Formula & Symmetry & Case & Functional & Remark & Result \\
\hline
4H-SiC & P63mc & La on Si's site, 4H polytype, quasi-cubic (k) Si site, charge -1, no free-carrier scattering, 1e20 defects/cm³ & HSE06 (partly with r²SCAN force constants) + T-matrix and Boltzmann transport & the same calculation in r2SCAN missed its lab check on dopants that give free carriers; the defect's scattering is probably a little low; from a small supercell, whose images affect the defect strongly & mean defect-induced phonon scattering rate at 2 THz 9.0 ns⁻¹; mean defect-induced phonon scattering rate at 3 THz 870 ns⁻¹; mean defect-induced phonon scattering rate at 4 THz 100 ns⁻¹; mean defect-induced phonon scattering rate at 6 THz 64 ns⁻¹; mean defect-induced phonon scattering rate at 8 THz 110 ns⁻¹; mean defect-induced phonon scattering rate at 12 THz 100 ns⁻¹ \\
bixbyite indium sesquioxide & - & Cu at an interstitial site, charge +1, defect conc. 1E20 cm-3, w/o free-carrier scattering & PBEsol (partly with r²SCAN force constants) + T-matrix and Boltzmann transport & the same calculation in r2SCAN missed its lab check on dopants that give free carriers; the defect's scattering is probably a little low; rough, as an atom is too loosely held to be harmonic & mean defect-induced phonon scattering rate at 0.5 THz 1.7 ns⁻¹; mean defect-induced phonon scattering rate at 1 THz 270 ns⁻¹; mean defect-induced phonon scattering rate at 1.5 THz 160 ns⁻¹; mean defect-induced phonon scattering rate at 2 THz 52 ns⁻¹; mean defect-induced phonon scattering rate at 3 THz 73 ns⁻¹; mean defect-induced phonon scattering rate at 4 THz 71 ns⁻¹ \\
zinc-blende GeSi & F$\bar{4}$3m, No. 216 & Si-site Al, ordered model, q = -1, n$_{def}$ = 1×10²⁰ cm⁻³, without phonon-carrier scattering & r²SCAN + T-matrix and Boltzmann transport & this method missed its lab check on dopants that give free carriers; the change in the bonds probably reaches beyond the atoms calculated; the real, disordered material conducts heat much less well & mean defect-induced phonon scattering rate at 0.5 THz 0.0026 ns⁻¹; mean defect-induced phonon scattering rate at 1 THz 0.044 ns⁻¹; mean defect-induced phonon scattering rate at 1.5 THz 0.26 ns⁻¹; mean defect-induced phonon scattering rate at 2 THz 1.3 ns⁻¹; mean defect-induced phonon scattering rate at 3 THz 28 ns⁻¹; mean defect-induced phonon scattering rate at 4 THz 19 ns⁻¹ \\
B4 zinc(II) oxide & - & Zn-site Na, charge -1, defect conc. 1E20 cm-3, w/o free-carrier scattering & r²SCAN + T-matrix and Boltzmann transport & this method missed its lab check on dopants that give free carriers; the defect's scattering is probably a little low & mean defect-induced phonon scattering rate at 1.5 THz 2.0 ns⁻¹; mean defect-induced phonon scattering rate at 2 THz 5.8 ns⁻¹; mean defect-induced phonon scattering rate at 3 THz 23 ns⁻¹; mean defect-induced phonon scattering rate at 4 THz 24 ns⁻¹ \\
alpha-gallia & R$\bar{3}$c, No. 167 & Ga-site Sb, charge +2, defect conc. 1E20 cm-3, w/o free-carrier scattering & PBEsol (partly with r²SCAN force constants) + T-matrix and Boltzmann transport & the same calculation in r2SCAN missed its lab check on dopants that give free carriers; the defect's scattering is probably a little low & mean defect-induced phonon scattering rate at 1.5 THz 0.61 ns⁻¹; mean defect-induced phonon scattering rate at 2 THz 2.3 ns⁻¹; mean defect-induced phonon scattering rate at 3 THz 27 ns⁻¹; mean defect-induced phonon scattering rate at 4 THz 58 ns⁻¹; mean defect-induced phonon scattering rate at 6 THz 53 ns⁻¹; mean defect-induced phonon scattering rate at 8 THz 110 ns⁻¹ \\
cubic diamond (carbon) & - & S substitutional, q = +1, S = 1/2, n$_{def}$ = 1 × 10²⁰ cm⁻³, no scattering by free electrons or holes & r²SCAN + T-matrix and Boltzmann transport & this method missed its lab check on dopants that give free carriers; leaves out scattering by the defect's spin or reorientation & mean defect-induced phonon scattering rate at 4 THz 0.87 ns⁻¹; mean defect-induced phonon scattering rate at 6 THz 5.3 ns⁻¹; mean defect-induced phonon scattering rate at 8 THz 23 ns⁻¹; mean defect-induced phonon scattering rate at 12 THz 270 ns⁻¹; mean defect-induced phonon scattering rate at 16 THz 240 ns⁻¹; mean defect-induced phonon scattering rate at 24 THz 120 ns⁻¹ \\
magnesia & Fm$\bar{3}$m, No. 225 & O-site S, neutral, defect concentration 1 × 10²⁰ cm⁻³ & PBEsol (partly with r²SCAN force constants) + T-matrix and Boltzmann transport & the same calculation in r2SCAN missed its lab check & mean defect-induced phonon scattering rate at 2 THz 0.15 ns⁻¹; mean defect-induced phonon scattering rate at 3 THz 0.97 ns⁻¹; mean defect-induced phonon scattering rate at 4 THz 4.3 ns⁻¹; mean defect-induced phonon scattering rate at 6 THz 80 ns⁻¹; mean defect-induced phonon scattering rate at 8 THz 170 ns⁻¹; mean defect-induced phonon scattering rate at 12 THz 190 ns⁻¹ \\
silicon-I & - & Co substitutional, charge state q = 0, spin S = 1/2, defect density 1×10²⁰ cm⁻³ & HSE06 (partly with r²SCAN force constants) + T-matrix and Boltzmann transport & the same calculation in r2SCAN missed its lab check; leaves out scattering by the defect's spin or reorientation; rough, as its electronic state depends on the k-points & mean defect-induced phonon scattering rate at 1 THz 4.1 ns⁻¹; mean defect-induced phonon scattering rate at 1.5 THz 51 ns⁻¹; mean defect-induced phonon scattering rate at 2 THz 660 ns⁻¹; mean defect-induced phonon scattering rate at 3 THz 170 ns⁻¹; mean defect-induced phonon scattering rate at 4 THz 160 ns⁻¹; mean defect-induced phonon scattering rate at 6 THz 130 ns⁻¹ \\
beta-silicon nitride & P6$_{3}$/m, No. 176 & Si-site C, q = -2, C relaxed off-site, no electron–phonon scattering, defect density 1e20 cm⁻³ & r²SCAN + T-matrix and Boltzmann transport & this method missed its lab check on dopants that give free carriers; the defect's scattering is probably a little low; this method makes the pure crystal's conductivity far too high & mean defect-induced phonon scattering rate at 2 THz 0.45 ns⁻¹; mean defect-induced phonon scattering rate at 3 THz 3.6 ns⁻¹; mean defect-induced phonon scattering rate at 4 THz 7.6 ns⁻¹; mean defect-induced phonon scattering rate at 6 THz 94 ns⁻¹; mean defect-induced phonon scattering rate at 8 THz 120 ns⁻¹; mean defect-induced phonon scattering rate at 12 THz 140 ns⁻¹ \\
alpha-Al2O3 & R-3c & interstitial Fe, charge +2, no free-carrier scattering, 1e20 defects/cm³ & HSE06 (partly with r²SCAN force constants) + T-matrix and Boltzmann transport & the same calculation in r2SCAN missed its lab check on dopants that give free carriers; the defect's scattering is probably a little low & mean defect-induced phonon scattering rate at 2 THz 1.1 ns⁻¹; mean defect-induced phonon scattering rate at 3 THz 6.0 ns⁻¹; mean defect-induced phonon scattering rate at 4 THz 21 ns⁻¹; mean defect-induced phonon scattering rate at 6 THz 160 ns⁻¹; mean defect-induced phonon scattering rate at 8 THz 190 ns⁻¹; mean defect-induced phonon scattering rate at 12 THz 190 ns⁻¹ \\
cubic BAs & F-43m & interstitial H, neutral, 1 unpaired electron, 1e20 defects/cm³ & PBEsol (partly with r²SCAN force constants) + T-matrix and Boltzmann transport & the same calculation in r2SCAN missed its lab check; leaves out scattering by the defect's spin or reorientation; from a small supercell, whose images affect the defect strongly; rough, as an atom is too loosely held to be harmonic & mean defect-induced phonon scattering rate at 1.5 THz 0.28 ns⁻¹; mean defect-induced phonon scattering rate at 2 THz 1.1 ns⁻¹; mean defect-induced phonon scattering rate at 3 THz 14 ns⁻¹; mean defect-induced phonon scattering rate at 4 THz 90 ns⁻¹; mean defect-induced phonon scattering rate at 6 THz 33 ns⁻¹; mean defect-induced phonon scattering rate at 8 THz 25 ns⁻¹ \\
wurtzite gallium(III) nitride & P6$_{3}$mc, No. 186 & N-site Cl, charge +2, defect conc. 1E20 cm-3, w/o free-carrier scattering & HSE06 (partly with r²SCAN force constants) + T-matrix and Boltzmann transport & the same calculation in r2SCAN missed its lab check on dopants that give free carriers; the defect's scattering is probably a little low & mean defect-induced phonon scattering rate at 1 THz 0.059 ns⁻¹; mean defect-induced phonon scattering rate at 1.5 THz 0.35 ns⁻¹; mean defect-induced phonon scattering rate at 2 THz 1.4 ns⁻¹; mean defect-induced phonon scattering rate at 3 THz 39 ns⁻¹; mean defect-induced phonon scattering rate at 4 THz 97 ns⁻¹; mean defect-induced phonon scattering rate at 6 THz 75 ns⁻¹ \\
indium gallium zinc oxide & R3m, No. 160 & Zn-site Si, ordered model, q = +2, n$_{def}$ = 1×10²⁰ cm⁻³, without phonon-carrier scattering & PBEsol (partly with r²SCAN force constants) + T-matrix and Boltzmann transport & the same calculation in r2SCAN missed its lab check on dopants that give free carriers; the defect's scattering is probably a little low; the real, disordered material conducts heat much less well & mean defect-induced phonon scattering rate at 0.5 THz 0.11 ns⁻¹; mean defect-induced phonon scattering rate at 1 THz 2.2 ns⁻¹; mean defect-induced phonon scattering rate at 1.5 THz 18 ns⁻¹; mean defect-induced phonon scattering rate at 2 THz 130 ns⁻¹; mean defect-induced phonon scattering rate at 3 THz 50 ns⁻¹; mean defect-induced phonon scattering rate at 4 THz 94 ns⁻¹ \\
zinc-blende InP & F-43m & Te on P's site, charge +1, no free-carrier scattering, 1e20 defects/cm³ & HSE06 (partly with r²SCAN force constants) + T-matrix and Boltzmann transport & the same calculation in r2SCAN missed its lab check on dopants that give free carriers; the defect's scattering is probably a little low & mean defect-induced phonon scattering rate at 0.5 THz 0.045 ns⁻¹; mean defect-induced phonon scattering rate at 1 THz 1.6 ns⁻¹; mean defect-induced phonon scattering rate at 1.5 THz 57 ns⁻¹; mean defect-induced phonon scattering rate at 2 THz 41 ns⁻¹; mean defect-induced phonon scattering rate at 3 THz 19 ns⁻¹ \\